Simulation summary

Zr6Fe7 (R-3m) by DFT (PBEsol) (remark: without LO-TO splitting) -> ω_max(Γ) 287 cm^-1
B2 NiAl, vanadium-on-Ni substitution, 1 in 16 by DFT-LDA -> ΔE_sub 2.0 eV
SrLaPt2P2 (#164) by MS-B86bl (remark: doubtful: it includes the strain energy of another functional's geometry) -> ΔE_f -1.2 eV/atom
Y2Cu2O5 (C2/m), (100) surface, 11.5 Å film by DFT-LDA (remark: doubtful: it includes the strain energy of another functional's geometry) -> specific surface energy 0.9 J m-2